DFT results

Within r²SCAN, an ordered substitutional alloy with Si occupying 1/16 of the Ge sites in Ge (germanium) [Fd-3m, #227] (neutral Ge15Si cell of symmetry R3m, in tension along [111], other stresses relaxed) is found to have a spacing of the Ge-Ge neighbours stretched most by the load at 0% strain in tension of 2.462 Å, a spacing of the Ge-Ge neighbours stretched most by the load at 1% strain in tension of 2.478 Å, a spacing of the Ge-Ge neighbours stretched most by the load at 2.5% strain in tension of 2.504 Å, a spacing of the Ge-Ge neighbours stretched most by the load at 5% strain in tension of 2.550 Å, a spacing of the Ge-Ge neighbours stretched most by the load at 7.5% strain in tension of 2.601 Å and a spacing of the Ge-Ge neighbours stretched most by the load at 10% strain in tension of 2.658 Å.